crystal	symmetry	system	functional	result
otavite (cadmium carbonate)	R3̄c, rhombohedral	at 300 K	r2SCAN	lattice thermal conductivity (a) 4.4 W/(m K); lattice thermal conductivity (b) 4.4 W/(m K); lattice thermal conductivity (c) 4.1 W/(m K)
Ag3Sn2Ge3P6	I-43m	at 300 K	r2SCAN	lattice thermal conductivity 1.0 W/(m K); isotopically pure lattice thermal conductivity 1.1 W/(m K); lattice thermal conductivity in 100 nm grains 0.84 W/(m K); lattice thermal diffusivity 0.58 mm²/s; isochoric heat capacity 1.80 MJ/(m³ K); heat capacity weighted anharmonic linewidth percent of frequency 2.8
SrBaSi	Pnma, orthorhombic	at 600 K	r2SCAN	lattice thermal conductivity (a) 0.58 W/(m K); lattice thermal conductivity (b) 0.67 W/(m K); lattice thermal conductivity (c) 0.64 W/(m K)
TiHf₃Ba₄O₁₂	Amm2, orthorhombic	at 300 K	r2SCAN	lattice thermal conductivity 5.6 W/(m K); isotopically pure lattice thermal conductivity 5.6 W/(m K); lattice thermal conductivity in 100 nm grains 4.4 W/(m K); lattice thermal diffusivity 2.3 mm²/s; isochoric heat capacity 2.40 MJ/(m³ K); heat capacity weighted anharmonic linewidth percent of frequency 2.0
Sr₄BaTe₅	I4/mmm, tetragonal	at 600 K	r2SCAN+rVV10	lattice thermal conductivity (a) 3.6 W/(m K); lattice thermal conductivity (b) 3.6 W/(m K); lattice thermal conductivity (c) 2.3 W/(m K)
HfCuKS₃	Cmcm, orthorhombic	at 300 K	r2SCAN	lattice thermal conductivity (a) 4.5 W/(m K); lattice thermal conductivity (b) 0.79 W/(m K); lattice thermal conductivity (c) 3.6 W/(m K)
Hf₂NiS₄	Cm, monoclinic	at 300 K	r2SCAN	lattice thermal conductivity (a) 7.4 W/(m K); lattice thermal conductivity (b) 11 W/(m K); lattice thermal conductivity (c) 9.2 W/(m K)
Ge₄SeS₃	P1̄, triclinic	at 600 K	r2SCAN+rVV10	lattice thermal conductivity (a) 2.5 W/(m K); lattice thermal conductivity (b) 2.4 W/(m K); lattice thermal conductivity (c) 1.0 W/(m K)
LiLa(CN2)2	P21/m	at 600 K	r2SCAN	lattice thermal conductivity (a) 2.2 W/(m K); lattice thermal conductivity (b) 2.2 W/(m K); lattice thermal conductivity (c) 2.1 W/(m K)
Pb₂BaBrF₅	P4/nmm, tetragonal	at 300 K	r2SCAN	lattice thermal conductivity (a) 1.2 W/(m K); lattice thermal conductivity (b) 1.2 W/(m K); lattice thermal conductivity (c) 0.47 W/(m K)
Cd₄MgSe₅	I4̄, tetragonal	at 300 K	r2SCAN+rVV10	lattice thermal conductivity 4.3 W/(m K); isotopically pure lattice thermal conductivity 4.3 W/(m K); lattice thermal conductivity in 100 nm grains 1.8 W/(m K); lattice thermal diffusivity 3.0 mm²/s; isochoric heat capacity 1.42 MJ/(m³ K); heat capacity weighted anharmonic linewidth percent of frequency 2.1
WNiMg₂O₆	R3, rhombohedral	at 300 K	r2SCAN+U	lattice thermal conductivity 7.1 W/(m K); isotopically pure lattice thermal conductivity 7.1 W/(m K); lattice thermal conductivity in 100 nm grains 4.1 W/(m K); lattice thermal diffusivity 2.4 mm²/s; isochoric heat capacity 2.96 MJ/(m³ K); heat capacity weighted anharmonic linewidth percent of frequency 1.9